Within RPBE ΔSCF on r2SCAN+rVV10 geometries, a surface Ti atom (bonded to H and 8 Si; level with the adsorbate-free surface's top heavy atom) beside intact adsorbed AlEt3 on clean C54-TiSi2(001) (θ = 0.64 nm⁻²) (remark: its lab check passed, but had no case like this; the thin slab distorts; the surface is metastable, as it has a lower form; its calibration, in a metal, may not carry over) is found to have a Ti 2p3/2 BE (vs. EF, one-point calibration to experiment) of 453.85 eV.
Within r2SCAN ΔSCF on r2SCAN+rVV10 geometries, a surface Ti atom (bonded to 6 N; 1.1 Å below the surface's top heavy atom; one of 12 alike) of TiN(111), with a full layer of NH in the places of the next N (remark: its lab check passed, but had no case like this; an idealized termination; its calibration, in a metal, may not carry over) is found to have a Ti 2p3/2 BE (vs. EF, one-point calibration to experiment) of 454.92 eV.